transition-state theory on HSE06-D3(BJ)//r2SCAN+rVV10 with a CCSD(T) cluster correction run on α-cristobalite SiO₂(101) surface with 4.9 single silanol groups/nm², reaction O-SiH3* + Me2NNH2 → O-SiH2(NHNMe2)* + H2 (co-reactant's ligand exchange; following O-H* + SiH3(NiPr2) → O-SiH3* + HNiPr2; the grafted Si is bonded to one O of the surface), lateral cell size 1.63 nm² (remark: r2SCAN+rVV10 missed its lab check on barriers) finished: log10 of the rate constant (s⁻¹) for reaction from the adsorbed state at 300 °C = -2.9, log10 of the rate constant (s⁻¹) for reaction from the adsorbed state at 400 °C = -0.8